First-principles data

DFT-PBEsol gives tetragonal YPtAuAg in I4̄m2 (uniaxially strained by +1% along [001], zero transverse strain) (remark: without LO-TO splitting) a highest phonon wavenumber at q = 0 (without LO–TO splitting) of 191 cm^-1.